Simulation summary

Compound; Symmetry; Case; Functional; Result
Ga2AlAsSb2; P3m1, #156; (11-20) slab, thickness t = 8.5 Å; DFT (LDA); calculated band gap 0.7 eV
YNbN2S; P-6m2, #187; -; DFT-PBEsol; formation energy -1.5 eV per atom
Hg2SSe; P3m1, #156; (11-20) slab, thickness t = 8.5 Å; DFT-PBE; electron affinity 4.6 eV
Sb4SSe2Te3; Cm, #8; -; PBE+D3(BJ); bulk modulus 40 GPa
hexagonal close-packed Ru; -; (0001) slab, thickness t = 8.6 Å; DFT-PBE; density of states within about 0.2 eV of the Fermi level 1.267 states/eV per atom
MgTaNbO6; P42nm, #102; -; MACE-MPA-0+D3(BJ) (machine-learned potential); formation energy -2.9 eV per atom
Ca2TiMnO6; P4/mmm, #123; -; DFT-PBEsol; volume 11 Å³ per atom
InGa2Bi3; I-4m2, #119; -; DFT-PBE; volume 36 Å³ per atom